antimony arsenide (SbAs) (P2_13) (temperature: 300) was studied in self-consistent phonons (a learned potential corrected by r2SCAN, on DFT's structure as the potential relaxed it when warm), where its SCPH stabilisation temperature with a machine-learned force field corrected to the r2SCAN level equals 0.0 K and its SCPH anharmonicity σ at T = 300 K excluding zero-point fluctuations (interatomic potential corrected to the r2SCAN level) equals 0.20.